{"compound": "TiSn2S3Se3", "space_group": "R3", "system": "-1% uniaxial strain along [11-20]", "method": "rev-vdW-DF2", "strain energy [meV per atom]": 0.667, "uniaxial stress σ (positive in tension) [GPa]": -0.842}
{"compound": "Mg2ScSbN4", "space_group": "#31", "method": "PBEsol", "calculated minimum direct band gap [eV]": 2.320}
{"compound": "Zr2Ti2CN3", "space_group": "#160", "system": "-1.2% uniaxial strain along [0001]", "method": "PBEsol", "electronic density of states near the Fermi level (within about 0.2 eV) [states/eV per atom]": 0.340, "strain energy [meV per atom]": 1.926, "uniaxial stress σ (positive in tension) [GPa]": -4.575}
{"compound": "baddeleyite-type TiO2", "space_group": "P21/c", "system": "+1% uniaxial strain along [010]", "method": "PBEsol", "hole effective mass mh* harmonically averaged over directions [mₑ]": 1.065, "strain energy [meV per atom]": 0.844, "uniaxial stress σ (positive in tension) [GPa]": 3.053, "experiment": "unstrained TiO2 (anatase, I41/amd): hole mass 0.8 m_e (298 K)"}
{"compound": "half-Heusler YNiBi", "system": "+1% biaxial strain in the (001) plane", "method": "PBEsol", "lowest zone-center optical phonon frequency (negative if imaginary) [cm^-1]": 145.6}
{"compound": "OsTlCl6", "space_group": "R-3m", "method": "HSE06", "calculated VBM–CBM gap [eV]": 1.88}
{"compound": "In2GaAlP4", "space_group": "#160", "method": "r2SCAN", "cell parameter a [Å]": 4.014, "c [Å]": 39.52, "crystallographic density Dx [g/cm³]": 4.066, "⟨dNN⟩ [Å]": 2.425, "minimum first-shell distance around Al [Å]": 2.354, "distance from aluminum to the furthest atom in its first coordination sphere [Å]": 2.427}
{"compound": "LiZr4In", "space_group": "#65", "method": "HSE12s+SOC", "electronic density of states near the Fermi level (within about 0.2 eV) [states/eV per atom]": 0.715}
{"compound": "Hf3GaC2", "space_group": "P63/mmc", "method": "PET-MAD-S 1.6 (machine-learned potential)", "remark": "without LO-TO splitting", "top zone-centre optical mode [cm^-1]": 606}
{"compound": "KInSe", "space_group": "#63", "method": "HSE06", "calculated VBM–CBM gap [eV]": 0.67}
{"compound": "CoPtAuAgSn4", "space_group": "#8", "system": "on the lattice of CoNiAuAgSn4", "method": "HSE06", "electronic density of states near the Fermi level (within about 0.2 eV) [states/eV per atom]": 0.347}
{"compound": "Cs5AuCl4", "space_group": "#12", "method": "r2SCAN", "V/N [A^3/atom]": 43.9}
{"compound": "Pd5GaP", "space_group": "#123", "method": "r2SCAN", "electronic density of states near the Fermi level (within about 0.2 eV) [states/eV per atom]": 0.129, "modulus of rigidity (Hill average) [GPa]": 68.26, "E_Hill [GPa]": 181.9, "stiffness matrix element C11 [GPa]": 251.4, "stiffness matrix element C12 [GPa]": 170.4, "stiffness matrix element C13 [GPa]": 126.8}
{"compound": "K2TeCl4I2", "space_group": "#139", "method": "LDA", "remark": "without LO-TO splitting", "top zone-centre optical mode [cm^-1]": 287}
{"compound": "GaSb3S3Te3", "space_group": "#6", "method": "PBEsol+D3(BJ)", "calculated VBM–CBM gap [eV]": 0.00}
{"compound": "NbV2Ge", "space_group": "#40", "method": "PBEsol", "electronic density of states near the Fermi level (within about 0.2 eV) [states/eV per atom]": 1.369, "modulus of rigidity (Hill average) [GPa]": 58.81, "E_Hill [GPa]": 160.1, "ν (Hill average)": 0.361, "polycrystalline longitudinal elastic wave velocity vl [km/s]": 5.900, "transverse acoustic velocity vT in polycrystalline form [km/s]": 2.751}